MoCo₂NiSi₈ (space group R3m) | SCAN | calculated energy band gap 0.00 eV
ordered Si₀.₂₅Ge₀.₇₅ (space group P3m1), under biaxial strain of -1.5% in the (0001) plane | PBEsol | E(ε) − E(0) 6.113 meV per atom | average in-plane stress (tensile positive) -2.976 GPa